Crystal  Space group  System  Functional  Result
ordered In0.5Al0.5P  #8  -  GFN1-xTB (tight binding)  volume 23.7 Å³ per atom
W3AlO8  #2  -  r²SCAN  density of states within about 0.4 eV of the Fermi level 0.317 states/eV per atom
Bi3Se3O(0001)  #176  t_film = 6.0 Å  PBEsol  work function 3.45 eV
ordered In0.5Ga0.5Se0.5Te0.5  #156  neutral selenium vacancy (V_{Se}) (site 2 of 3), 36-atom supercell  LDA  theoretical widest gap near the Fermi level 0.241 eV; theoretical gap between filled and empty levels 0.241 eV
Ba2AuN2(010)  #15  t_film = 8.5 Å  HSE06  theoretical band gap 0.30 eV
SbSe2  #12  -  rev-vdW-DF2  formation energy -0.22 eV per atom
TeSe2  #5  isolated sheet, 1 layer thick  G0W0+BSE  binding energy of the lowest direct exciton 0.989 eV; energy of the lowest bright exciton 2.538 eV
NaZrS2(11-20)  #166  t_film = 9.1 Å  r2SCAN+SOC  theoretical band gap 0.00 eV